First-principles data

With r2SCAN meta-GGA, we obtain for Be on B's site in TiB2 (P6/mmm) a partial charge on beryllium from Bader analysis of 1.34 e, a Be site moment, m(Be) of 0 Bohr magnetons, a relaxation volume ΔV_rel of 3.1 Å³ and a minimum Be-B distance of 1.81 Å.

Calculations on Co₃₅W₆₅ (amorphous) (melt-quenched, collinear ferromagnetic initialisation) with DFT (PBEsol) (remark: not fully relaxed; a learned potential made the glass) yield a mean local moment magnitude of 0.01 Bohr magnetons and a maximum atomic magnetic moment magnitude of 0.33 Bohr magnetons.

With rev-vdW-DF2, we obtain for ZrSSe (Se-Zr-S from the top) on HfSe₂ halfway between AbC AbC and AbC BcA stacking (stacking sequence read from the bottom up, capital letters denote anions, lattice-matched by strain) (remark: not checked against measurements; sensitive to the choice of valence shells) an E_rel (reference: AbC AbC stacking) of 29.27 meV per unit cell and an interlayer spacing d (between the facing atomic planes) of 3.130 Å.

Calculations on gaseous C2H4 (name: ethylene) with binary-encounter-Bethe (BEB) theory on G0W0 levels//ωB97X-D3(BJ) (remark: this method missed its lab check) yield a peak electron-impact TICS of 5.51 Å².